Within GGA-PBE, ordered Al0.2Ga0.8As (R3m) is found to have a calculated direct band gap of 0.367 eV. In the lab, Al0.2Ga0.8As (alloy, F-43m) shows a band gap of 1.76 eV (film, low temperature, -400 mV bias, photocurrent onset).
Within HSE06@PBE, Sn3GeO8 (Immm) (+2.25% shear strain between [010] and [100]) is found to have a calculated direct band gap of 2.424 eV.
Within PET-OMAD-S (machine-learned potential), SnSi3C2Ge2 (P3m1) is found to have an elastic modulus C44 of 49.35 GPa.
NiAs-type SnCu (P63/mmc) (+0.5% uniaxial strain along [0001]) was studied in r²SCAN (remark: without LO-TO splitting), where its highest optical phonon frequency at Γ equals 226 cm⁻¹.
intermetallic TaW2Mo (F-43m) was studied in GGA-PBE, where its calculated bandgap equals 0.0 eV.
Within PET-OMAD-S (machine-learned potential), CuInW2O8 (copper indium tungsten oxide) (C2/c) (+2.4% biaxial strain in the (100) plane, other dimensions held) is found to have a strain energy of 11.89 meV per atom and a mean in-plane stress σ∥ (positive = tensile) of 6.502 GPa.
Within PET-OMat-S (machine-learned potential), CdPb4SeTe4 (R3m) (remark: without LO-TO splitting) is found to have a highest optical phonon frequency at Γ of 132 cm⁻¹.
Within GGA-PBEsol, Ni3Au4 (Cm) (spins ferromagnetic) is found to have a formation enthalpy of 0.1 eV per atom.
A two-dimensional crystal of GeSb2Se4 (+1.6% biaxial strain in its plane) was studied in rev-vdW-DF2, where its mean NN distance equals 2.798 Å, its thickness between the outermost atoms equals 10.35 Å, its d_min(Se–first shell) equals 2.658 Å and its maximum distance from Se to its first-shell neighbors equals 3.011 Å.
Sn3ZrS4Se4 (P3m1) (+1.2% biaxial strain in the (0001) plane) was studied in PBE+D3(BJ), where its a equals 3.768 Å, its cell length c equals 23.54 Å, its density ρ equals 5.113 g/cc, its mean NN distance equals 2.646 Å, its d_min(S–first shell) equals 2.608 Å and its maximum distance from S to its first-shell neighbors equals 2.615 Å.
ordered Zr0.5Ti0.5Si (Pmmn) (at 4 GPa) was studied in LDA, where its near-Fermi-level density of states (DOS, window half-width ≈ 0.2 eV) equals 0.397 states/eV per atom.
Cs4V2S5 (cesium vanadium sulfide) (Cm) was studied in LDA, where its largest single-site spin moment (m_max) equals 2.210 μ_B.
Within PBE+U, La8Ni3MnO17 (C2) is found to have a magnetic moment of 0.3 μB per atom.
Within GGA-PBEsol, ZnSnO3 (R32) (at 2.5 GPa) is found to have a lowest optical-branch frequency at the BZ center (negative for an imaginary mode) of 104.5 cm⁻¹.
Within PET-OMat-S+D3(BJ) (machine-learned potential), ordered Cs0.5K0.5HF2 (I422) (+1.6% biaxial strain in the (001) plane) is found to have a strain energy of 1.284 meV per atom and a mean in-plane stress σ∥ (positive = tensile) of 0.772 GPa.
SnPb3Ge4 (tin lead germanide) (P-43m) was studied in MACE-MPA-0 (machine-learned potential), where its atomic volume equals 31 Å3/atom.